When a neutral Ga monovacancy in In3GaSe3S (space group P3m1) (relative to the pure elements, supercell of 32 atoms) is calculated with PET-OMat-S (machine-learned potential) (remark: doubtful: it includes the strain energy of another functional's geometry), the formation energy E_f is 1.88 eV. We ran DFT (PBEsol) on a (100)-oriented InGa2P3 surface (space group I-4m2) (film thickness 5.9 Å) and found that its valence band maximum below the vacuum level is 5.19 eV. When a (100)-oriented CsMnP surface (space group P4/nmm) (film thickness 9.5 Å) is calculated with DFT (PBEsol), the ⟨dNN⟩ is 2.616 Å, the distance between the top and bottom atomic planes of the slab is 8.857 Å and the smallest interatomic separation is 2.175 Å. When the (110) surface of rock-salt ScN (space group Fm-3m) (6.3 Å film) is calculated with DFT (PBEsol), the electron affinity is 2.63 eV. We ran DFT (r2SCAN) on a neutral Ni-on-Pd antisite (site 3 of 3) in Rb4Pd3Ni3S8 (space group C2) (36-atom cell, from the pure elements) and found that its formation energy E_f is -0.06 eV. We ran HSE06@PBE on a (11-20)-oriented MgZnO2 surface (space group P3m1) (film thickness 9.8 Å) and found that its valence band maximum below the vacuum level is 7.24 eV. When an atomically thin sheet of Bi2Sb2Se3Te3 (space group C2/m) (1L) is calculated with PBE+D3, the electron affinity is 4.57 eV. When a neutral Rb monovacancy in rubidium calcium fluoride (space group Pm-3m) (relative to the pure elements, supercell of 40 atoms) is calculated with SevenNet-l3i5 (machine-learned potential) (remark: doubtful: the cell's symmetry or starting geometry may have kept it from a lower structure), the formation energy E_f is 4.79 eV. When rock-salt scandium monoselenide is calculated with DFT (PBEsol), the density of states within about 0.2 eV of the Fermi energy is 0.587 states/eV per atom and the avg. Fermi velocity vF is 6.721 10⁵ m/s. When a (11-20)-oriented GeSi5 surface (space group P3m1) (5.9 Å layer with hydrogen surface passivation) is calculated with HSEsol, the electron affinity is 3.17 eV. When a (0001)-oriented α-quartz silica surface (film thickness 5.5 Å) is calculated with DFT (PBEsol), the ⟨dNN⟩ is 1.586 Å, the distance between the top and bottom atomic planes of the slab is 4.515 Å and the smallest interatomic separation is 1.530 Å. When the (010) surface of Ge2STe (space group Cm) (4.0 Å film) is calculated with WC (remark: doubtful: it includes the strain energy of another functional's geometry), the surface energy γ is 0.30 J m-2.